## a-In-Zn-O (cation ratio In:Zn = 1:1), O atom (bonded to 2 In and 2 Zn; to 2 In and 3 Zn without the defect; 3.38 Å from the defect) at an O vacancy (charge +2; the missing O was bonded to 1 In and 3 Zn; nearest metals Zn at 2.0 Å, Zn at 2.2 Å, Zn at 2.5 Å, In at 2.6 Å and Zn at 3.4 Å)
DFT (r2SCAN) results
remark: such values missed their lab check; a learned potential made the glass
¹⁷O NMR quadrupolar coupling parameter C_Q: -1.95 MHz
asymmetry parameter η of the electric field gradient tensor: 0.80

## tungsten (110) surface with half a monolayer of oxygen adsorbed in three-fold hollows in a (2×1) pattern, reaction Hf(NMe2)4 → Hf(NMe2)3* + NMe2* (dissociative adsorption), lateral cell area of 1.13 nm²
RPBE//r²SCAN+rVV10 results
remark: r2SCAN+rVV10 missed its lab check on barriers; a higher saddle may lie on the way; a lower path may exist; crowded by its periodic images; the saddle covers only a later part of the step
ΔE‡ (from the start of the path): 0.06 eV
apparent barrier referenced to separated reactants: 1.03 eV
activation energy of the reverse reaction: 0.07 eV
energetic span δE, max(E_j − E_i) with state j after state i: 1.03 eV

## monoclinic HfO2, interstitial tantalum, 0 charge state, S = 1/2, symmetry close to C1
hybrid DFT (HSE06) results
N↑ − N↓ summed over all Hf atoms: 0.37 electrons
N↑ − N↓ summed over all O atoms: 0.26 electrons
N↑ − N↓ summed over all Ta atoms: 0.37 electrons

## amorphous Ta2O5 with 4.7 OH per nm², reaction O-H* + AlMe2(OiPr) → O-AlMe(OiPr)* + CH4 (first ligand exchange), 1.27 nm² cell
r²SCAN+rVV10 results
remark: one patch of a glass that a learned potential made; the saddle covers only part of the step
Bader partial charge of the reacting hydrogen atom at the transition state: 0.48 e
Bader partial charge of the reacting aluminum atom at the transition state: 2.49 e
Bader partial charge of the reacting carbon atom at the transition state: -0.68 e

## amorphous InGaZnO4 generated with a cooling rate of 3 K/ps, In atom (bonded to 5 O at 2.10 to 2.20 Å), quenched sample no. 5, free of defects
r²SCAN with semicore states results
remark: such values missed their lab check, which had only other elements; a learned potential made the glass
¹¹⁵In nuclear quadrupole coupling constant (C_Q): -152 MHz

## otherwise H-covered 4H-SiC(000-1) with bilayer steps, reaction SiHCl3(g) → SiHCl2* + Cl* (dissociative adsorption; SiHCl2 goes to the C atom and Cl to the Si atom) at an atom of a step's edge and a top atom bonded to it (bare Si and bare C), 2.62 nm² cell
transition-state theory on ωB97M-V//r²SCAN+rVV10 results
remark: r2SCAN+rVV10 missed its lab check on barriers
log10 of the number of barrier crossings per second per free site from the gas at 1 Torr, 1100 °C: 3.2
log10 of the number of barrier crossings per second per free site from the gas at 1 Torr, 1350 °C: 3.0
log10 of the number of barrier crossings per second per free site from the gas at 1 Torr, 1600 °C: 2.8

## Pt2NiGe [No. 69], r2SCAN-relaxed structure, a < b < c
LAK + Boltzmann transport with a constant relaxation time results
remark: the same calculation in r2SCAN missed its lab check on Hall coefficients for a constant mean free path; the mean Hall coefficient's sign depends on the scattering that is assumed
295 K ordinary Hall coeff. (low field, B along a, − for electrons, + for holes): 9.03 ×10⁻¹⁰ m³/C
ordinary Hall coefficient for B ∥ b and ω_cτ ≪ 1 at 295 K (R_H < 0 for electrons): 5.06 ×10⁻¹⁰ m³/C
ordinary part of the weak-field Hall coefficient at 295 K for H//c (R_H < 0 if electron-like): -5.75 ×10⁻¹⁰ m³/C
directional mean of the ordinary Hall coefficient for ω_cτ ≪ 1 at 295 K (R_H < 0 for electrons): 2.78 ×10⁻¹⁰ m³/C

## layer of H adatoms on the Si-terminated C49-TiSi2(021) surface (a < c < b setting), lateral cell area: 1.36 nm²
optB88-vdW//rev-vdW-DF2 results
remark: not checked against measurements
average formation energy per adsorbate at a coverage of 0.7 nm⁻², relative to gas-phase H2: -0.39 eV
average formation energy per adsorbate at a coverage of 2.2 nm⁻², relative to gas-phase H2: -0.37 eV
average formation energy per adsorbate at a coverage of 3.7 nm⁻², relative to gas-phase H2: -0.34 eV
average formation energy per adsorbate at a coverage of 11.1 nm⁻², relative to gas-phase H2: -0.21 eV
average formation energy per adsorbate at a coverage of 13.3 nm⁻², relative to gas-phase H2: -0.20 eV
average formation energy per adsorbate at a coverage of 14.7 nm⁻², relative to gas-phase H2: -0.19 eV

## HCl on a Ge(100)-(2×1) slab whose dimer atoms each carry one Cl, undissociated, 0.78 molecules/nm²
r²SCAN+rVV10 results
minimum non-bonding separation of adsorbate H from surface Cl: 2.80 Å
largest change in Cl-H bond length on adsorption: 0.004 Å

## Al-terminated Al3Ta(110) slab carrying adsorbed Al(CH3CH(CH2)CH3)(CH3)
rev-vdW-DF2 results
remark: this method missed its lab check
formation energy relative to Al(s), CH4(g) and H2(g): 2.46 eV

## beta-Si3N4, vanadium substituting for silicon
DFT (r2SCAN) results
local magnetic moment on the V atom in charge state -2, within its PAW sphere: 2.35 μ_B

## surface reaction H2O_ads → OH_ads + H_ads on tetragonal MoSi2(110) terminated by both Mo and Si atoms
harmonic transition-state theory on optB88-vdW//rev-vdW-DF2 results
remark: the same calculation in rev-vdW-DF2 missed its lab check on barriers
log₁₀ of the forward rate constant k_f (s⁻¹) at 200 °C: 3.5
log₁₀ of the forward rate constant k_f (s⁻¹) at 300 °C: 5.0
log₁₀ of the forward rate constant k_f (s⁻¹) at 400 °C: 6.1
log10 k_b (s⁻¹ per site, unit coverages) at 300 °C: 1.1
log10 of the reactive sticking coefficient at 300 °C: -4.3

## gas-phase reaction [In(OH)]2 → 2 In(OH)
a collision-limit estimate on ωB97M(2)//PBE0-D3(BJ) results
remark: not checked against measurements
log10 of an upper bound on the high-pressure rate constant in s⁻¹ at 200 °C: 1.0
log10 of an upper bound on the high-pressure rate constant in s⁻¹ at 300 °C: 3.9
log10 of an upper bound on the high-pressure rate constant in s⁻¹ at 400 °C: 6.0

## (101) surface of α-cristobalite SiO2 with a single-silanol density of 4.9 nm⁻², etch step (*O)3Si(NH2) + HF(g) → (*O)2SiF(NH2) + *OH (HF breaking the Si-O back bond), 1.63 nm² slab model
r²SCAN+rVV10 results
remark: charges from the smooth valence density
net Bader charge on the atoms originating from the gas at the transition state: -0.11 e
total Bader charge Q of the gas-derived atoms in the adsorbed-product structure: -0.15 e

## InAl7N8 [Cm], H on N's site, an ordered alloy, on the 4b site with 3 Al + 1 In neighbours at a mean 1.92 Å, with the pure elements as reservoirs
r²SCAN with HSE06 band edges results
remark: not checked against measurements
defect formation energy with E_F halfway between the VBM and CBM: 3.84 eV
lowest-formation-energy charge state at midgap: 2 e

## the reaction cyclo[C(CH2CH3)CH2CH2CH2CH]* → cyclo[C(CH2CH3)CH2CH2CHCH]* + H* on Ni/Si-terminated NiSi(010) (axes b < a < c)
rev-vdW-DF2 results
remark: not checked against measurements
ΔE_rxn (species adsorbed separately): 0.30 eV

## first transition state in the aqueous cleavage of the Si-Si bond of Si(SiH3)2(OH)-SiH3 (a cluster model of silicon) by OH⁻, 1 further explicit water, etchant at 1 mol/L, associative path; at this point: Si-O forms and H transfer
ωB97M-V/SMD//B3LYP-D4 results
Si-Si Wiberg bond order (bond to the leaving group): 0.95
IAO partial charge of the central Si: 0.58 e
net atomic charge of the leaving Si from IAO population analysis: 0.36 e
Si-O WBO (bond being formed): 0.11

## amorphous Ga-Zn oxide (Ga:Zn = 1:2), 48 Zn atoms, defect-free, quenched sample 1
LAK on r²SCAN geometries results
remark: such values missed their lab check; a learned potential made the glass
avg. ⁶⁷Zn QCC magnitude (C_Q, all sites): 21.9 MHz
⟨abs(C_Q)⟩ of ⁶⁷Zn over the 41 sites with 4 Zn–O bonds each: 21.4 MHz
⟨abs(C_Q)⟩ of ⁶⁷Zn over the 6 sites with 5 Zn–O bonds each: 19.8 MHz

## aqueous-phase B–O bond scission by H2O in the BF2–OSi(OH)3 cluster model of borosilicate glass, in neat water with 3 additional explicit waters, associative route
ωB97M-V/C-PCM//B3LYP-D4 results
remark: this method missed its lab check; no saddle was found, so a constrained structure stands in for it; in ωB97M-V/SMD it lies below a neighboring minimum, so is no barrier from that side
Gibbs free energy change at 25 °C from the separated reactants to transition state 1 (B-O bond-forming step): 5.9 kJ/mol

## gas-phase oxidative addition MoHCp(CO)2 + NH3 → MoH2(NH2)Cp(CO)2
ωB97X-D3(BJ) results
entropy change from separated reactants to the transition state on the singlet potential energy surface at 298 K and 1 bar: -155.5 J/(mol K)
ΔE_ZPE (singlet TS minus separated reactants): -2.6 kJ/mol

## excess oxygen atom in a-Ta50N32O18, single cell, lowest-energy site, Ta neighbors at 1.95, 2.05, 2.19 and 2.44 Å
DFT (r2SCAN) results
remark: a learned potential made the glass
O vibrational frequency (frozen host, lowest of three modes): 310 cm⁻¹
second-highest of the three vibrational frequencies of O in the frozen host: 422 cm⁻¹
highest of the three O vibrational frequencies with host atoms fixed: 693 cm⁻¹

## clean TiN(100) surface, reaction Ru(EtCp)2 → C14H17Ru* + H* (by C-H scission, on the surface's metal atoms; Ru(EtCp)2 = bis(ethylcyclopentadienyl)ruthenium) at a full inhibitor layer of acetylacetone (enol) (bound by Hacac → C5H7O2* + ½ H2; 3.4 per nm²), less one molecule per cell,, 1.78 nm² supercell, gas pressure 10 Pa
transition-state theory on rev-vdW-DF2//r²SCAN+rVV10 results
remark: not checked against measurements; its electronic state is in doubt; with estimated vibrations
activation energy for reaction out of the adsorbed state from the Arrhenius equation at 250 °C: 1.97 eV
log k (base 10, k in s⁻¹) for the surface reaction from the adsorbed state at 250 °C: -5.5
log10 of the fraction of impinging molecules that react at 250 °C: -19.7

## amorphous indium gallium zinc oxide with an atomic ratio of In:Ga:Zn = 3:2:1, In atom (bonded to 6 O at 2.04 to 2.49 Å), quenched sample no. 1, free of defects
HSE06 on r²SCAN geometries results
remark: such values missed their lab check, which had only other elements; a learned potential made the glass
¹¹⁵In nuclear quadrupole coupling constant (C_Q): -374 MHz

## hydroxylated α-Al2O3(0001) surface (15.3 bridging OH nm⁻²), reaction O-H* + SiH2Cl2 → O-SiH2Cl* + HCl (first ligand exchange), lateral cell area of 1.37 nm²
rev-vdW-DF2//r²SCAN+rVV10 results
remark: not checked against measurements
binding energy before reaction (negative if bound): -0.52 eV
reaction energy from separated reactants to separated products: 0.10 eV
energy of reaction from isolated reactants to isolated products, at the best site identified: -0.38 eV
reaction energy from separated reactants to adsorbed products, before desorption: -0.23 eV
desorption energy of the gas-phase product: 0.33 eV

## Si, substitutional sulfur, charge-state-specific ground-state geometry
DD-r²SCAN results
trap level E_t − E_v (+2/+1): 0.43 eV
pressure dependence of the (+2/+1) level above E_V, d(E_T − E_V)/dP: -1 meV/GPa
shift per unit pressure of the (+2/+1) trap depth measured from the conduction band edge, E_C − E_T: -16 meV/GPa
lab value: Si (Fd-3m): defect level below the conduction band 0.59 eV (for S, double donor, +/2+ transition, substitutional)

## gas-phase dissociative ionization e⁻ + SiH2(vinyl) → SiH(vinyl) + H⁺ + 2 e⁻
CCSD(T)//ωB97X-D3(BJ) results
remark: not checked against measurements
thermodynamic threshold energy at 0 K: 16.40 eV

## gas-phase EI fragmentation pathway MgClBr + e⁻ → MgCl + Br⁺ + 2e⁻
CCSD(T)//ωB97X-D3(BJ) results
remark: not checked against measurements
thermodynamic threshold energy at 0 K: 15.79 eV

## gas-phase dissociative electron attachment e⁻ + nPrCOOH → CH3CH2CH2CO⁻ + OH, parent molecule: butyric acid
r²SCAN-D4//ωB97X-D3(BJ) results
remark: not checked against measurements
thermodynamic threshold energy at 0 K: 4.25 eV

## MoCl4(g) → Mo(s) + 2 Cl2(g)
CCSD(T) with measured sublimation enthalpies results
enthalpy change of the reaction at 298 K: 3.30 eV

## P atom occupying an Ta site in amorphous Ta4N5, mean value over the sites sampled
RPBE on r²SCAN geometries results
remark: not checked against measurements; a learned potential made the glass
E_sub (vs. bulk P and bulk Ta): 1.76 eV

## dissociation of adsorbed CH2CCHCCH into CHCCHCCH* and H* on Al-terminated RuAl(100)
harmonic transition-state theory on rev-vdW-DF2 results
remark: this method missed its lab check on barriers
log₁₀ of the forward rate constant k_f (s⁻¹) at 200 °C: 3.3
log₁₀ of the forward rate constant k_f (s⁻¹) at 300 °C: 5.0
log₁₀ of the forward rate constant k_f (s⁻¹) at 400 °C: 6.2
log10 k_b (s⁻¹ per site, unit coverages) at 300 °C: 5.2
log10 of the reactive sticking coefficient at 300 °C: 0.0

## reaction 3 Rh(CH2CHCH2)(CO)2(g) + 8 SiH3Cl(g) → Rh3Si4(s) + 3 CH3CHCH2(g) + 4 SiCl2(g) + 6 CO(g) + 21/2 H2(g)
rev-vdW-DF2 results
remark: this method missed its lab check, putting depositions too far uphill
ZPE-uncorrected reaction energy (electronic energies only): 1.59 eV
reaction Gibbs energy at 200 °C with all gaseous species at partial pressures of 1 bar: -6.46 eV
reaction Gibbs energy at 300 °C with all gaseous species at partial pressures of 1 bar: -8.00 eV
reaction Gibbs energy at 400 °C with all gaseous species at partial pressures of 1 bar: -9.55 eV